Calculated properties

At the B2GP-PLYP-D3(BJ)//ωB97X-D3(BJ) level, gas-phase C₂F₅CH₂OH fragmentation yielding CF₃CF₂CH₂ and OH (parent molecule: 2,2,3,3,3-pentafluoro-1-propanol) (remark: not checked against measurements) shows a bond dissociation energy at 0 K of 3.88 eV.
At the rev-vdW-DF2 level, Ru(C6H6)(chd) adsorbed on Ru(10-11) (chd: 1,3-cyclohexadiene) (remark: this method missed its lab check) shows an adsorption energy, with more negative values meaning stronger binding of -1.96 eV and a formation energy relative to Ru(s), CH₄(g) and H₂(g) of 11.80 eV.
According to r2SCAN+rVV10, free-standing 2H-MoSe₂ monolayer with an adsorbed Hf atom (remark: the same atoms are lower as another defect; not checked against measurements) has a ΔH_f for q = 0 with hcp Hf as the reservoir of 4.23 eV.
At the ωB97M-V/SMD//B3LYP-D4 with no outer waters level, the aqueous conversion of [Sr(C2H3O2)(H2O)8]⁺ (capped square antiprismatic, singlet, ligand bound by 1 carboxyl O) to [Sr(C2H3O2)(H2O)7]⁺ (dodecahedral, singlet, ligand bound by 1 carboxyl O) (balanced by liquid water; ligand, in any protonation state: acetate) (remark: not checked against measurements) shows a ΔG°(25 °C) of -4.8 kJ/mol.
According to ωB97M-V//r2SCAN+rVV10, SiH₄ on unterminated 4H-SiC(112̄0) (coverage 0.93 per nm², reacted: split into SiH3 (on C) and H (on Si), 1 Si-H bond opened) (remark: the same calculation in r2SCAN+rVV10 missed its lab check; other products may be lower) has an adsorption energy with surface reaction, referenced to the gas-phase molecule (exothermic negative) of -3.01 eV.
According to DFT-LDA, wurtzite ZnO co-doped with Li (4.17% of cation sites) and Al (4.17% of cation sites) (stress-free, one quasi-random Zn44Li2Al2O48 cell, single domain) (remark: the same calculation in r2SCAN+rVV10 missed its lab check) has a piezoelectric charge coefficient (d33) of 11.6 pm/V, a piezoelectric charge coefficient (d31) of -5.9 pm/V, a piezoelectric charge coefficient (d15) of -13.5 pm/V and a d33,f piezo coefficient of a clamped thin film (c-axis direction) of 5.69 pm/V.
At the optB88-vdW//rev-vdW-DF2 level, the (101) surface of Al3Ti in I4/mmm (outer planes as cut: Al/Al/Al/Ti at depths of 0.0/0.9/1.8/2.6 Å, axes: 3.8 × 3.8 × 8.6 Å) (remark: not checked against measurements) shows an electron work function of 4.70 eV.
At the PBEsol at r2SCAN's lattice level, the S_O–Sn_Zn pair in ZnO (charge +2, C3v symmetry, local vibrational mode: the highest of 2 found about its light atoms, mainly a stretch of Sn-S, in a phonon gap) (remark: its lab check passed, but had no case like this; further local modes may be missing) shows a wave number within the harmonic approximation of 331 cm⁻¹.
At the rev-vdW-DF2 level, the SiCl₃OCH(CH₃)₂/TiSi₂(021) adsorption system (C49 phase, Si outermost layer, axes ordered a < c < b) (remark: this method missed its lab check) shows an adsorption energy, with more negative values meaning stronger binding of -0.55 eV and a formation energy against CH₄(g), H₂O(g), SiH₄(g), HCl(g) and H₂(g) of -1.82 eV.
According to r2SCAN meta-GGA, the N_Ge–Si_Ge pair in Ge (at the measured lattice, charge +1, C3v symmetry, local vibrational mode: the 2nd highest of 4, shared by the defect's N and Si, 2-fold degenerate) has a wave number within the harmonic approximation of 400 cm⁻¹, a harmonic frequency calculated in the 64-atom host supercell with one k-point of 400 cm⁻¹, a harmonic frequency with the defect's ²⁸Si replaced by ³⁰Si of 394 cm⁻¹ and a harmonic wavenumber after ¹⁴N → ¹⁵N isotopic substitution at the defect N atom of 395 cm⁻¹.
According to HSE06 on r2SCAN geometries, an In atom (neighbours O at 2.06, 2.07, 2.21 and 2.45 Å; H at 1.90 Å; nearest metal Zn at 2.80 Å; 1.9 Å from the defect) at an O vacancy holding one H (charge 0; as H on metal; the missing O was bonded to 1 In and 2 Zn; nearest metals Zn at 1.9 Å, In at 2.4 Å, Zn at 2.9 Å, Ga at 3.1 Å and Ga at 3.4 Å) in low-density a-InGaZnO₄ (ρ = 5.24 g/cm³) (remark: not checked against measurements; a learned potential made the glass; the structure isn't a minimum in HSE06; this method's Ga and In couplings were 30 to 70% too small in two measured radicals; the isotropic part lacks core polarization; this form is never the stable one in HSE06) has an A_iso(¹¹⁵In) of 330 MHz, a principal hyperfine parameter A_ii of ¹¹⁵In (smallest in magnitude) of 316 MHz, an intermediate-magnitude principal value of the ¹¹⁵In hyperfine tensor of 318 MHz and a ¹¹⁵In A-tensor principal value (largest by absolute value) of 357 MHz.
At the ωB97M-V/SMD//B3LYP-D4 with no outer waters level, [Pb(C₂H₄NO₂)(H₂O)₃]⁺ in aqueous solution (roughly square pyramidal, singlet, ligand bound by 1 amine N and 1 carboxyl O; ligand, in any protonation state: glycinate) shows a Pb–O(carboxy) WBI of 0.32, a Wiberg bond index (WBI) for Pb–N(amine) of 0.38, a smallest WBI between Pb and a coordinated water molecule of 0.17 and a largest Pb–water Wiberg bond order of 0.20.